First-principles data

Calculations on CsNaAs2O6 (#1) with DFT (r2SCAN) yield a magnetization M of 0.00 Bohr magnetons per atom.
With r²SCAN+rVV10, we obtain for K2TcCl6 (potassium hexachlorotechnetate(IV)) (#225) an atomic volume of 25.4 Å3/atom.